First-principles data

* ordered Zr₀.₂Ti₀.₈N [No. 166], under biaxial strain of +1.6% in the (10-10) plane: GFN1-xTB (tight binding) energy relative to the unstrained cell 6.582 meV/atom, mean in-plane stress, positive in tension 6.428 GPa
* Cd6S3Se2Te [Cm], -1% uniaxial strain along [001]: DFT-PBEsol energy relative to the unstrained cell 0.387 meV/atom, uniaxial stress, positive in tension -0.380 GPa
* GaVS₄ [No. 63], under biaxial strain of -1.6% in the (001) plane: DFT-PBEsol energy relative to the unstrained cell 3.254 meV/atom, mean in-plane stress, positive in tension -1.570 GPa
* Si3As3N [P63/m], +1.5% biaxial strain in the (0001) plane: PET-OMat-S+D3(BJ) (machine-learned potential) energy relative to the unstrained cell 2.357 meV/atom, mean in-plane stress, positive in tension 1.362 GPa
* BiSbS₃, free-standing 2D crystal, strained +0.8% along both in-plane axes: DFT-PBEsol energy relative to the unstrained cell 0.928 meV/atom, mean in-plane stress, positive in tension 0.762 N/m
* In4AlP5 [R3m], -3% biaxial strain in the (0001) plane: DFT-PBE energy relative to the unstrained cell 20.90 meV/atom, mean in-plane stress, positive in tension -4.508 GPa
* Co₂Ag₂Al₃ [No. 8], uniaxially strained by +2% along [001]: EAM (force field) (remark: doubtful: it relaxed to a cell whose proportions differ from the given one's by over 8%) energy relative to the unstrained cell 2.872 meV/atom, uniaxial stress, positive in tension 2.952 GPa
* TiPt₃Si₄ [No. 6], under biaxial strain of +1.5% in the (001) plane: PET-MAD-S 1.6 (machine-learned potential) energy relative to the unstrained cell 4.348 meV/atom, mean in-plane stress, positive in tension 2.941 GPa